compound & system & theory & remark & common logarithm of the rate coefficient in s⁻¹ for reaction from the adsorbed state at T = 300 °C & common logarithm of the rate coefficient in s⁻¹ for reaction from the adsorbed state at T = 400 °C \\
\hline
hydroxylated α-cristobalite SiO2(101) (single silanols, 4.9 OH/nm²) & reaction O-Ge(OEt)3* + NH3 → O-Ge(NH2)(OEt)2* + EtOH (co-reactant's ligand exchange; following O-H* + Ge(OEt)4 → O-Ge(OEt)3* + EtOH; the grafted Ge is bonded to one O of the surface), 1.63 nm² cell & transition-state theory on RPBE//r2SCAN+rVV10 & r2SCAN+rVV10 missed its lab check on barriers; a higher saddle may lie on the way & 2.8 & 4.0 \\